Calculated properties

Within DFT-r2SCAN, the Cs-K-Au-Bi compound CsK3AuBi [Cmcm, orthorhombic] is found to have a magnetic moment of 0.00 μB/atom.
Within r²SCAN+rVV10, ThO(CO3) [Pmm2, orthorhombic] is found to have a magnetic moment of 0.00 μB/atom.
Cs2TiGe3O9 [R32, rhombohedral] was studied in r²SCAN+rVV10, where its magnetic moment equals 0.00 μB/atom.
Within DFT-r2SCAN, thorium telluride (ThTe) [Fm-3m, cubic] is found to have a magnetic moment of 0.00 μB/atom.